r2SCAN predicts that AgPSe [Cmc21] has a G-modulus of 17 GPa and a Young's modulus of 47 GPa.

HSE06+D3 gives ScIrSeS2 [Pnma] a calculated minimum direct band gap of 1.81 eV and a calculated density of 7.26 g/cm³.

r2SCAN predicts that CsGaSBr2(010) surface [P-1] has an E_surf of 0.06 J/m^2.

r2SCAN+U predicts that BiCuO2 [R-3m] has a cell volume per atom of 17.2 Å³ per atom.

HSE06+D3 predicts that Zn4InPTe4 [R3m] has a total magnetic moment per atom of 0.00 μB per atom.

PBEsol predicts that HfZr2Pd [Cmcm] has a smallest principal value of the plasma frequency tensor of 2.36 eV, a free-carrier plasma frequency along the direction where it is highest of 2.70 eV, a √⟨v_F²⟩ of 2.27 10⁵ m/s, a product of bulk resistivity and electron mean free path of 19.1 10⁻¹⁶ Ω m², a resistivity–mean free path product along the most favorable axis of 17.1 10⁻¹⁶ Ω m² and a product of bulk resistivity and mean free path along the least favourable axis of 21.7 10⁻¹⁶ Ω m².

r2SCAN predicts that Sr3HfV2O9 [P-3m1] (remark: the magnetic order is undecided) has a total magnetic moment per atom of 0.13 μB per atom.

r2SCAN gives CdAlSbTe [R3m] (temperature: 300) a phonon thermal conductivity κ_ph in the direction where it is highest, from the Boltzmann equation with r2SCAN at room temperature of 9.54 W m-1 K-1, a direction-averaged phonon thermal conductivity of the isotopically pure crystal at room temperature from the Boltzmann transport equation with r2SCAN of 8.97 W m-1 K-1, a four-phonon scattering fraction for heat-carrying modes at room temperature from the Boltzmann transport equation with r2SCAN of 19.3 %, a κ-weighted median phonon MFP (r2SCAN, BTE, 300 K) of 61.3 nm, a κ_L along a at room temperature (BTE, r2SCAN) of 9.54 W m-1 K-1 and a component of the lattice thermal conductivity tensor along b at room temperature (DFT-r2SCAN, BTE) of 9.54 W m-1 K-1.

G0W0@r2SCAN, with spin-orbit coupling where it matters, averaged at 300 K, over all directions gives germanium dioxide [Pbcn] (start: r²SCAN, carriers: holes) an average hole effective mass (G0W0) of 2.37 m_e.

r2SCAN predicts that Ta4CN4 [I4/m] has a calculated density of 12.70 g/cm³, a decomposition energy (negative if stable) of 125 meV atom⁻¹, an energy of cohesion of 7.59 eV atom⁻¹ and a total density of states (TDOS) at E_F of 0.12 per eV per atom.

r2SCAN gives MgBi2O [Pmna] a width of the spectral range with hyperbolic behavior of 0.12 eV, a chroma of 1, a L* of 96, a CIELAB red–green component of -1, a yellowness (b*) of 0.0 and a minimum plasma energy over polarizations of 0.04 eV.

r2SCAN gives KLi2Ba3Cu2Po2Te6 [Cmm2] a calculated density of 5.97 g/cm³, a decomposition energy (negative if stable) of 50 meV atom⁻¹, an energy of cohesion of 3.37 eV atom⁻¹ and a total density of states (TDOS) at E_F of 0.10 per eV per atom.

r2SCAN+U gives LuMgFeO4 [R3m] a G-modulus of 70 GPa and a Young's modulus of 183 GPa.

r2SCAN gives CuTaMoO6 [P2_12_12] (non-spin-polarized) a calculated density of 6.76 g/cm³ and an energy of cohesion of 5.99 eV atom⁻¹.

r2SCANh gives BeCN2 [I-42d] (remark: without LO-TO splitting) a highest Γ-point phonon frequency of 2184 cm⁻¹.

r2SCAN predicts that Zr2Al5Si(110) surface [C2/m] has a WF of 4.36 eV.